We ran PBEsol ΔSCF on r2SCAN+rVV10 geometries on a C atom (in C4H10AlO; bonded to 3 H and Al) of the adsorbed product of the step Si-H* + AlMe2(OiPr) → Si-AlMe(OiPr)* + CH4 on Si0.5Ge0.5(100)-(2×1), with one H on each dimer atom (coverage 0.82 per nm²) (remark: its lab check passed, but had no case like this; one random arrangement of the alloy; the product may have lower forms) and found that its C 1s binding energy (referenced to the vacuum level of the adsorbate-free surface, calibrated to one measured line) is 288.37 eV. When a C atom (bonded to 2 O, and to O and Zr of the surface) of intact adsorbed CO2 on hydroxylated monoclinic ZrO2(-111) surface (4.5 bridging OH/nm²) (coverage 0.75 × 10¹⁴ cm⁻²) is calculated with PBEsol ΔSCF on r2SCAN+rVV10 geometries (remark: its lab check passed, but had no case like this; a bond of the surface opens; less sure, as electrons probably drifted into a level that the hole pulls down), the C 1s binding energy (referenced to the vacuum level of the adsorbate-free surface, calibrated to one measured line) is 294.18 eV. We ran r2SCAN ΔSCF on r2SCAN+rVV10 geometries on a C atom (in CH2O; bonded to 2 H and O, and to Si of the surface) of reacted HCHO (inserted into a surface Si-Si bond) on chlorine-passivated Si(100)-2×1 surface with a single Cl on every dimer atom (coverage 0.85 × 10¹⁴ cm⁻²) (remark: other products may be lower) and found that its C 1s binding energy (referenced to the vacuum level of the adsorbate-free surface, calibrated to one measured line) is 290.92 eV. When a C atom (in a molecule with no bond to the surface; bonded to 3 H and C; one of 3 alike) of intact adsorbed B(OEt)3 on α-cristobalite SiO2(101) with 4.9 single silanols per nm² (coverage 0.61 per nm²) is calculated with PBEsol ΔSCF on r2SCAN+rVV10 geometries (remark: its lab check passed, but had no case like this), the C 1s binding energy (referenced to the vacuum level of the adsorbate-free surface, calibrated to one measured line) is 290.70 eV. When a C atom (bonded to O, and to Hf of the surface) of intact adsorbed CO on bare monoclinic HfO2(-111) (coverage 0.76 per nm²) is calculated with r2SCAN ΔSCF on r2SCAN+rVV10 geometries (remark: its lab check passed, but had no case like this; less sure, as electrons probably drifted into a level that the hole pulls down), the C 1s binding energy (referenced to the vacuum level of the adsorbate-free surface, calibrated to one measured line) is 294.10 eV. When a C atom (bonded to 2 O and C, and to Si of the surface) of intact adsorbed acetic acid on bare β-Si3N4(10-10) (coverage 0.76 per nm²) is calculated with HSE06 ΔSCF on r2SCAN+rVV10 geometries (remark: its lab check passed, but had no case like this; at best metastable, as a reacted form is lower; a bond of the surface opens), the C 1s binding energy (referenced to the vacuum level of the adsorbate-free surface, calibrated to one measured line) is 292.65 eV. We ran PBEsol ΔSCF on r2SCAN+rVV10 geometries on a C atom (in a molecule with no bond to the surface; bonded to 2 H and 2 C) of intact adsorbed EtCOOH on hydroxylated α-Al2O3(0001) surface with 15.3 bridging OH groups per nm² (coverage 0.73 × 10¹⁴ cm⁻²) and found that its C 1s binding energy (referenced to the vacuum level of the adsorbate-free surface, calibrated to one measured line) is 290.31 eV. When a C atom (in C9H21O3Ti; bonded to 3 H and C; C-C 1.51 Å; one of 4 alike) of the adsorbed product of the step Ti(OiPr)4 → Ti(OiPr)3* + OiPr* on clean wurtzite ZnO(10-10) (coverage 0.75 × 10¹⁴ cm⁻²) is calculated with r2SCAN ΔSCF on r2SCAN+rVV10 geometries (remark: its lab check passed, but had no case like this; the product may have lower forms), the C 1s binding energy (referenced to the vacuum level of the adsorbate-free surface, calibrated to one measured line) is 289.97 eV. When a C atom (bonded to 3 H and C; one of 2 alike) of intact adsorbed SiH3(NEt2) on clean Mo(110) surface (coverage 0.89 × 10¹⁴ cm⁻²) is calculated with PBEsol ΔSCF on r2SCAN+rVV10 geometries (remark: its lab check passed, but had no case like this; at best metastable, as a reacted form is lower; the hole is probably overscreened in this small cell; a charge-transfer final state, so the main line may lie higher), the binding energy of the C 1s photoemission line (zero at the Fermi level, calibrated using one measured line) is 285.23 eV. When a C atom (bonded to 2 H and 2 C) of intact adsorbed EtCOOH on clean Co(0001) surface (coverage 1.19 × 10¹⁴ cm⁻²) is calculated with RPBE ΔSCF on r2SCAN+rVV10 geometries (remark: its lab check passed, but had no case like this; the hole is probably overscreened in this small cell; a charge-transfer final state, so the main line may lie higher), the binding energy of the C 1s photoemission line (zero at the Fermi level, calibrated using one measured line) is 286.07 eV. When a C atom (in C5H4; bonded to 2 C, and to 3 Rh of the surface) of the adsorbed product of the step C5H5* → C5H4* + H* (earlier: Cp is adsorbed alone) on clean Rh(111) surface (coverage 1.01 × 10¹⁴ cm⁻²) is calculated with RPBE ΔSCF on r2SCAN+rVV10 geometries (remark: its lab check passed, but had no case like this; the product may have lower forms), the binding energy of the C 1s photoemission line (zero at the Fermi level, calibrated using one measured line) is 283.83 eV. When a C atom (in C7H9; bonded to H and 2 C, and to Ru of the surface; one of 4 alike) of the adsorbed product of the step Ru(EtCp)2 → Ru(EtCp)* + EtCp* on clean Ru(0001) surface (coverage 0.99 × 10¹⁴ cm⁻²) is calculated with RPBE ΔSCF on r2SCAN+rVV10 geometries (remark: its lab check passed, but had no case like this; the product may have lower forms), the binding energy of the C 1s photoemission line (zero at the Fermi level, calibrated using one measured line) is 284.03 eV.